DFT results

formula & case & functional & remark & principal ²⁷Al hyperfine value (smallest in size) [MHz] & principal ²⁷Al hyperfine value (middle in size) [MHz] & principal ²⁷Al hyperfine value (largest in size) [MHz] \\
\hline
2H-aluminum nitride & hafnium–beryllium defect pair (Hf_Al–Be_Al), charge -1, spin 1/2, about C1 symmetry, nucleus: Al with 4 N at 1.87 to 1.92 Å, 2.97 Å from the atom with the most spin & HSE & the isotropic part lacks core polarization & -2.45 & -2.55 & 15.5 \\
sapphire (aluminium oxide) & iridium atom occupying an aluminum lattice site, charge +2, spin 1, about C1 symmetry, nucleus: Al with 6 O at 1.81 to 2.04 Å, 2.89 Å from the atom with the most spin & HSE & the isotropic part lacks core polarization & 5.83 & 6.00 & 9.42 \\